Simulation summary

crystal  space group  system  functional  remark  result
non-crystalline In–Ga–Zn oxide with [In]:[Ga]:[Zn] = 2:3:1  -  Ga atom (bonded to 5 O at 1.89 to 2.13 Å), quenched, defect-free, sample ID 5  r2SCAN with semicore states  such values missed their lab check; a learned potential made the glass  ⁷¹Ga NMR quadrupolar coupling parameter C_Q 10.2 MHz
BCl3 adsorbed on Ge(111)-(1×1)-Cl with monolayer Cl termination of the top Ge atoms  -  coverage 0.80 × 10¹⁴ cm⁻², molecular state  ωB97M-V//r2SCAN+rVV10  not checked against measurements  adsorbate binding energy Eb (more negative = stronger binding) -0.30 eV
α-cristobalite SiO2(101) with 4.9 single silanols per nm²  -  O atom (in CH3AlClO3; bonded to H and O; accepting an H bond from O, donating an H bond to O) of the adsorbed product of the step O-AlMeCl* + O3 → O-AlCl(CH2-OOOH)* (earlier: AlMe2Cl monomer binds at O-H and loses Me as CH4), coverage 0.61 per nm²  r2SCAN on r2SCAN+rVV10 geometries  the product may have lower forms  Bader effective charge of oxygen in the ground state -0.77 e
AbbA BccB In2SSe homobilayer of GaSe-type layers, sequence S-In-In-Se / Se-In-In-S from the bottom up  -  site order: bottom to top, uppercase = anion  rev-vdW-DF2 with spin-orbit coupling  not checked against measurements  V_top − V_bottom (mean electrostatic potential at each layer's atoms) -15.4 mV
SiH3N(CH3)2* → SiH2N(CH3)2* + H* step on Si-terminated t-MoSi2(112) at a C6H6 precoverage of 1.8 nm⁻²  -  supercell area of 1.65 nm²  harmonic transition-state theory on RPBE//rev-vdW-DF2  the barrier may be too high, as the path starts above the reactants' lowest state; any barrier to entering the layer is left out; may be too fast, as any rise to the separated fragments isn't counted  log10 γ (reaction probability per gas-phase collision with the surface, no blocking by the layer, 300 °C) -12.8
a-GaZnO (Ga:Zn = 1:2)  -  Ga atom (neighbours O at 1.83, 1.89, 1.91, 1.92 and 2.11 Å; nearest metal Ga at 2.71 Å; 4.63 Å from the defect) at an O vacancy (charge +1; the missing O was bonded to 2 Ga and 1 Zn; nearest metals Zn at 1.4 Å, Ga at 2.1 Å, Ga at 2.5 Å, Ga at 2.7 Å and Ga at 3.3 Å)  r2SCAN meta-GGA  a learned potential made the glass; this form is never the stable one in HSE06  s-projected atomic spin population (PAW sphere) 0.002 electrons; atomic p spin population (PAW sphere) 0.000 electrons; d component of the site-projected spin magnetisation (PAW sphere) 0.001 electrons
CH3 adsorbed on Al-terminated γ-TiAl(110) precovered with 4.4 N(CH3)2 per nm²  -  1.37 nm² cell  rev-vdW-DF2  -  net atoms-in-molecules (AIM) charge of the adsorbate -0.74 e; ΔWF on adsorption 0.15 eV; highest-frequency harmonic mode of the adsorbate 3071 cm-1
Sn4Ni3  C2/m, monoclinic  Ni3Sn4-type structure, axes b < c < a, β = 105°, in shear on (100) along [010], other stresses relaxed  r2SCAN meta-GGA  -  deformation energy (21% strain in shear) 118.4 meV per atom; deformation energy (24.5% strain in shear) 154.4 meV per atom; deformation energy (26.2% strain in shear) 172.9 meV per atom; deformation energy (28% strain in shear) 191.4 meV per atom
a shorted capacitor of tetragonal (P4mm) PbZr0.5Ti0.5O3 (001) between Ir-ended IrAl(001) electrodes  -  16 cation planes thick, ending in (Zr,Ti)O2 below and PbO above, ordered alloy, CsCl-type IrAl strained to fit the film, abrupt single-domain model  r2SCAN+rVV10  not checked against measurements  lower principal epitaxial strain of the electrode on the film (tensile positive) -5.7 %; maximum principal strain of the electrode matched to the film (tensile positive) -5.7 %
ordered ZnSe0.25S0.75  P-43m, cubic  substitutional tin impurity at the selenium site (Sn_Se), chemically ordered alloy  HSE06 hybrid DFT  -  zero-phonon line (ZPL) for electron capture at q = +1 1.56 eV; relaxation energy for electron capture in charge state +1 0.53 eV; avg. phonon energy (e⁻ capture at q = +1) 23 meV; lower bound on the Huang–Rhys factor S for electron capture in charge state +1 22.9; classical nonradiative multiphonon (NMP) barrier for electron capture in charge state +1 0.51 eV; emission maximum assuming radiative electron capture by a center of charge +1 1.03 eV
S at the coincidence interface of Cu(111) with two sheets of 2H-MoS2  -  Γ = 1/1.04 atoms/nm², 19:12 interface supercell, twisted by 6.6°, MoS2 lattice strained -0.2% and -0.2%  rev-vdW-DF2  the same calculation in r2SCAN missed its lab check; an idealized interface, with no sites tried inside the MoS2  change in Griffith work of interfacial separation per solute atom (Rice-Wang, negative if embrittling), solute on the copper fracture surface -0.97 eV
NbSi2  P6222, hexagonal  titanium diffusing interstitially  r2SCAN meta-GGA  -  QB(Ti, TS) from Bader charge analysis 1.04 e; magnetic moment of Ti at the transition state 0 Bohr magnetons; transition-state relaxation volume 20.5 Å^3; shortest Ti–Si separation in the transition-state geometry 2.33 Å; shortest Ti–Nb separation in the transition-state geometry 2.50 Å
non-crystalline In–Ga–Zn oxide with [In]:[Ga]:[Zn] = 3:2:1  -  O atom (bonded to 3 In and 1 Zn; 3.59 Å from the defect) at an O vacancy holding one H (charge -1; as H on metal; the missing O was bonded to 1 In, 2 Ga and 1 Zn; nearest metals Ga at 1.8 Å, In at 1.9 Å, Ga at 2.3 Å, Zn at 2.3 Å and Ga at 3.5 Å)  HSE06 on r2SCAN geometries  such values missed their lab check; a learned potential made the glass; metals trap two of the electrons, and in HSE06 such forms are almost never as stable as charge +1  ¹⁷O quadrupole coupling C_Q (eQV_zz/h) 2.58 MHz
ordered Hf0.5Zr0.5O2  P21, monoclinic  substitutional rhodium impurity at the hafnium site (Rh_Hf), chemically ordered alloy  r2SCAN meta-GGA  the spin is unsure  Rh local moment for q = -2 (PAW sphere) 0.84 Bohr magnetons
amorphous InGaZnO4 slab bearing 6.9 OH per square nanometer of surface  -  band of the torsion of CH3 bonded to C (2 modes per cell) at the reacting site before the step O-SiH2(NHtBu)* + H2O → O-SiH2(OH)* + tBuNH2 (earlier: SiH2(NHtBu)2 binds at O-H and loses NHtBu as tBuNH2), 1.2 nm² surface cell  DFT (PBEsol)  not checked against measurements; one small patch, and a learned potential made the glass; rough, from few k-points  IIR per cell (in-plane, x + y) 14 km/mol
GaN  -  nitrogen–scandium complex (N_i–Sc_Ga), charge +2, spin 1/2, about Cs symmetry, nucleus: Ga with 4 N at 1.94 to 1.96 Å, 3.57 Å from the atom with the most spin  PBEsol on HSE06 geometries  -  e²qQ/h for ⁶⁹Ga -4.72 MHz; spin density integrated over the atom's Voronoi cell 0.000 electrons